Computed values

HSE06 predicts that PbZn3Se4 [P-43m] has a calculated smallest direct gap of 2.301 eV.

DD-RSH-CAM+SOC gives Mg2CdSe2Te [Cmc21] (uniaxially strained by -2% along [100]) a calculated smallest direct gap of 3.131 eV.

BLYP predicts that Mg2CdZnO4 [P4mm] (under biaxial strain of -3% in the (001) plane) (remark: doubtful: it relaxed to a cell whose proportions differ from the given one's by over 8%) has a calculated smallest direct gap of 1.259 eV.

HSE06 predicts that ordered Al0.2Ga0.8As [R3m] has a calculated smallest direct gap of 1.539 eV. When Al0.2Ga0.8As (alloy, F-43m) is measured, the band gap is 1.7 eV (film, host layers of quantum well solar cell).

evGW@r²SCAN gives K4NiSb2S8 [P-1] (at the lattice parameters of K4NiP2S8) a calculated smallest direct gap of 3.553 eV.

r²SCAN predicts that ScZn2SbO6 [R3] (+2.4% uniaxial strain along [0001]) has a calculated smallest direct gap of 3.246 eV.

B1WC gives MgCu2GeTe4 [I-42m] (under biaxial strain of +3% in the (001) plane) a calculated smallest direct gap of 0.785 eV.

N12-SX predicts that wurtzite beryllium telluride [P63mc] (under biaxial strain of -1.2% in the (0001) plane) has a calculated smallest direct gap of 3.655 eV. In the lab, unstrained BeTe (F-43m) shows a smallest direct gap of 4.1 eV (298 K).